Computed values

* Hf2TiNbSi8 (space group C222), Sc substituting for Hf, 1 in 8: r2SCAN+SOC (remark: doubtful: it includes the strain energy of another functional's geometry) substitution energy 0.44 eV
* La2Ag3GaAl4 (space group P-4m2), Pb substituting for Ga, 1 in 4: OFR2 (remark: doubtful: it includes the strain energy of another functional's geometry) substitution energy 0.59 eV
* Ag₂Cu (space group P3m1), Cd incorporated on the Ag sublattice (site 3 of 6), 1 in 24: GGA-PBEsol substitution energy -0.23 eV
* SnGe₄ (space group I4₁/a), In incorporated on the Sn sublattice, 1 in 6: GGA-PBEsol substitution energy 0.37 eV